{"compound": "GaMe3 adsorbed on bare anatase TiO2(001)", "system": "coverage 0.78 per nm², intact", "method": "r²SCAN+rVV10", "remark": "partly dissociated, with a bond stretched by over 18%; the real surface's reconstruction is left out; the surface is metastable, as it has a lower form; a bond of the surface opens", "closest bonding distance of adsorbate C to surface Ti [Å]": 2.15, "closest bonding distance of adsorbate Ga to surface O [Å]": 1.88, "largest change in Ga-C bond length on adsorption [Å]": 0.412}